- Ca₃Pr₄C₂Br₁₀ in C2/m: r2SCAN+rVV10 mean atomic volume 29.6 Å³ per atom
- LuAuAl₂ in P4/mmm: GGA-PBEsol mean atomic volume 18.1 Å³ per atom
- SrCa₃Se₄ in P6₃mc: r2SCAN+rVV10 mean atomic volume 27.0 Å³ per atom
- Nb₂V₂N₅ in I4₁/a: r²SCAN calculated density 6.38 g cm⁻³, energy relative to competing phases 84 meV/atom, cohesive energy of the solid 6.28 eV per atom, N(E_F) 0.11 per eV per atom
- HfTeO₅ in P1̄: r²SCAN calculated density 7.59 g cm⁻³, energy relative to competing phases 31 meV/atom, cohesive energy of the solid 5.42 eV per atom
- NaSc₅N₅ in P4/mmm: r²SCAN (remark: the magnetic order is undecided) magnetic moment per atom 0.07 μB per atom
- spinel Lu₂CdSe₄: r2SCAN+rVV10 mean atomic volume 27.1 Å³ per atom
- LaZrTaO6 in Pna21: r²SCAN calculated density 6.94 g cm⁻³, energy relative to competing phases 6 meV/atom, cohesive energy of the solid 7.44 eV per atom
- SiN in Pbca: HSE calculated band gap 3.40 eV
- Fe₇Rh₂Al in P4/mmm: GGA-PBEsol B_0 196 GPa
- KNa2AuO2 in C2/c: r²SCAN E_f -1.18 eV per atom
- (111)-oriented half-Heusler ZrPdGe surface in F4̄3m: r2SCAN+rVV10 surface energy per unit area 2.07 J/m^2
- Zn₈SnS₈Cl₄ in P4̄2m: r2SCAN+rVV10 magnetic moment per atom 0.00 μB per atom
- Ga₆ThTe₈ in P3̄m1: r2SCAN+D4 calculated band gap 0.87 eV
- OsSbAs in Pmn21, (001) surface: r2SCAN+rVV10 (remark: may be polar) surface energy per unit area 1.70 J/m^2
- LiCaBiMoO₆ in Pna2₁: HSEsol E_f -2.14 eV per atom
- Cd₁₁Si₄O₁₈F₂ in P4mm: HSE magnetic moment per atom 0.00 μB per atom
- TiVCN in R3m: r²SCAN mean atomic volume 9.3 Å³ per atom
- GaAl₄Se₄S₄ in F4̄3m: r2SCAN+rVV10 modulus of rigidity (G) 16 GPa, elastic modulus (E) 44 GPa
- ReTeS in F4̄3m: r2SCAN+rVV10 magnetic moment per atom 0.00 μB per atom
- Ba₃PtSe in P3m1: r2SCAN+rVV10 B_0 22 GPa
- Al2Zr2P2F7 in I4/mmm: r²SCAN calculated band gap 0.00 eV
- (102)-oriented MgBeTe₂ surface in I4̄2d: r2SCAN+rVV10 ionization potential 5.76 eV
- GaAlS3 in R3m: HSE calculated smallest direct gap 3.29 eV